Within GGA-PBEsol, Ga5As3Sb2 in Imm2 (remark: doubtful: it includes the strain energy of another functional's geometry) is found to have a formation energy from the elements of -0.21 eV per atom.
Within rev-vdW-DF2, MgGe2SnTe5 in P3m1 (-1% [0001] uniaxial strain) is found to have a volume per atom of 28.4 A^3/atom.
Within GGA-PBE, Nb2TiN3 in P2/m (on the lattice of Hf2TiN3) is found to have a ⟨dNN⟩ of 2.214 Å and an average distance from the Nb site to its 6 nearest neighbors of 2.242 Å.
Within SCAN, SiGe9 in Imm2 is found to have a harmonic mean of the directional hole effective masses of 0.056 m0.
Sn2GeSiO8 in Cmmm (under biaxial strain of -1% in the (010) plane) was studied in GGA-PBEsol, where its volume per atom equals 10.2 A^3/atom.
Within GFN1-xTB (tight binding), a 2D sheet of MoZrSe4 (in-plane uniaxial ε = +2%, ⊥ shortest lattice translation, other dimensions kept constant) is found to have a strain energy of 2.503 meV/atom and a σ2D (uniaxial, tensile positive) of 1.134 N/m.
Ba2HfZrO6 in P4/mmm (-1% uniaxial strain along [110]) was studied in GGA-PBEsol, where its volume per atom equals 14.4 A^3/atom.
delafossite AlAgO2 in R-3m was studied in SevenNet-0 (machine-learned potential), where its polycrystalline shear modulus in the Voigt-Reuss-Hill approximation equals 51.24 GPa, its Young's modulus (Voigt–Reuss–Hill average) equals 137.8 GPa, its elastic stiffness constant C11 equals 263.6 GPa, its elastic stiffness constant C12 equals 83.06 GPa, its elastic stiffness constant C13 equals 63.26 GPa and its elastic stiffness constant C33 equals 399.9 GPa.
PbSn2In3Li2 in Pmmm was studied in GGA-PBE, where its a-axis lattice constant equals 4.534 Å, its b equals 4.716 Å, its unit-cell parameter c equals 9.410 Å, its theoretical density equals 6.627 g/cc, its ⟨dNN⟩ equals 3.237 Å and its d_min(Pb–first shell) equals 3.271 Å.
Within r2SCAN+rVV10, InBN2 in P-3m1 is found to have a computed band gap Eg of 0.00 eV.
Within GGA-PBEsol, Ru2SnPb3O9 in P4/mmm (under biaxial strain of +3% in the (001) plane) is found to have an a-axis lattice constant of 4.102 Å, a unit-cell parameter c of 11.75 Å, a theoretical density of 9.128 g/cc, a ⟨dNN⟩ of 2.154 Å, a d_min(O–first shell) of 1.899 Å and a longest O–neighbour distance in the first coordination sphere of 2.051 Å.
Within r2SCAN+D3(BJ), TeSe3 in P4/mmm (+1.6% [001] uniaxial strain) is found to have a volume per atom of 24.6 A^3/atom.